Calculated properties

amorphous oxide of In and Zn in the atomic ratio 1:2, Zn atom (bonded to 4 O; 3.51 Å from the defect) at interstitial H (charge +1; as a hydroxyl; nearest metals Zn at 2.3 Å, Zn at 2.5 Å, Zn at 2.5 Å, In at 2.6 Å and Zn at 2.7 Å) / r2SCAN (remark: not checked against measurements; a learned potential made the glass; without the cell's charged background, about 0.2 eV higher per unit of positive charge; with the core hole its sign may differ) / initial-state Zn 1s core-level shift (CLS) from the mean Zn binding energy in the defect-free film -0.14 eV / Zn 1s binding energy shift without final-state effects, relative to the same atom in the absence of the defect 0.00 eV
amorphous In-Zn oxide (In:Zn = 1:5), Zn atom (bonded to 5 O; 3.92 Å from the defect) at an O vacancy holding two H (charge 0; as two H on metals; the missing O was bonded to 4 Zn; nearest metals Zn at 1.9 Å, Zn at 1.9 Å, Zn at 2.3 Å, Zn at 2.4 Å and Zn at 3.1 Å) / r2SCAN (remark: not checked against measurements; a learned potential made the glass; with the core hole its sign may differ) / initial-state Zn 1s core-level shift (CLS) from the mean Zn binding energy in the defect-free film -0.54 eV / Zn 1s binding energy shift without final-state effects, relative to the same atom in the absence of the defect 0.04 eV